Calculated properties

Pr2IrZn [P2_1/m] | r2SCAN meta-GGA | E_form -0.57 eV per atom